First-principles data

## Pd (Fm-3m, no. 225), biaxial ε_∥ = -1.5%, (111) plane
r2SCAN results
near-Fermi-level density of states (DOS, window half-width ≈ 0.2 eV): 2.049 states/eV per atom
average v_F: 3.047 10⁵ m/s
ħω_p (directional average): 7.550 eV
intraband plasma energy for polarisation parallel to the basal plane: 7.796 eV
intraband plasma frequency ω_p (E ∥ c): 7.033 eV
ρ_0λ averaged over transport directions: 4.336 10⁻¹⁶ Ω m²
lab value: unstrained Pd (Fm-3m): plasma energy 5.5 eV, plasma energy 6.5 eV (crystalline, Drude fit)